Task: estimate the r²SCAN result for Re9Ge [Amm2].
Answer: theoretical band gap Eg 0.00 eV

Q: What does r²SCAN give for Nb2Mo2O11 [Cm]?
A: The theoretical band gap Eg is 2.02 eV.

Task: estimate the r²SCAN result for Hf3BC2 [R-3m].
Answer: theoretical band gap Eg 0.00 eV

Task: estimate the PBE0 result for Cs2LaF5 [Cmcm].
Answer: theoretical band gap Eg 8.83 eV

Task: estimate the HSE06 result for HgBeS2 [I-42d].
Answer: theoretical band gap Eg 2.53 eV

Task: estimate the r2SCAN+rVV10 result for TeO [P1].
Answer: theoretical band gap Eg 0.80 eV

Q: What does r2SCAN+U give for MgNiRuO4 [Imma]?
A: The theoretical band gap Eg is 0.47 eV.

Task: estimate the r²SCAN result for BaSr2MoSe6 [P2].
Answer: theoretical band gap Eg 0.47 eV